PBEsol on r²SCAN geometries predicts that the mean line of the regular Zr atoms 3 to 5.5 Å from the metal in the monoclinic ZrO2(010) in a stack of monoclinic ZrO2(010) between TiN(001) electrodes with 5.5 more O per nm² (remark: one small model of the interface) has a std. dev. over atoms of the initial-state Zr 3d BE shift of 0.26 eV.
PBEsol on r²SCAN geometries gives the mean line of the regular Zr atoms 3 to 5.5 Å from the metal in the amorphous ZrO2 in a stack of a-ZrO2 between platinum (111) contacts (remark: one small model of the interface) a std. dev. over atoms of the initial-state Zr 3d BE shift of 0.25 eV.
PBEsol on HSE06 geometries gives the mean line of the regular Zr atoms inside the orthorhombic Hf0.5Zr0.5O2 in a stack of orthorhombic Hf0.5Zr0.5O2(100)/amorphous Al2O3 stack (remark: one small model of the interface; the alloy is an ordered stand-in) a std. dev. over atoms of the initial-state Zr 3d BE shift of 0.11 eV.